DFT results

B2 ZrRu by r²SCAN+D4 -> magnetization M 0.00 μB per atom